According to r2SCAN on r2SCAN+rVV10 geometries, intact adsorbed MoOCl4 on Ru(0001) slab with an ordered (2×2) overlayer of O adatoms in threefold hcp positions (¼ monolayer) (surface coverage 0.99 nm⁻²) (remark: at best metastable, as a reacted form is lower) has a work function after adsorption of 6.01 eV.

At the r2SCAN on r2SCAN+rVV10 geometries level, the adsorbed product of the step MoCl5 → MoCl4* + Cl* on pristine Mo(110) (surface coverage 0.89 nm⁻²) (remark: the product may have lower forms) shows a work function after adsorption of 4.43 eV.